DFT results

Formula; Space group; Method; Volume [Å³/atom]
VNbLi2S4; P-6m2; SevenNet-0 (machine-learned potential); 15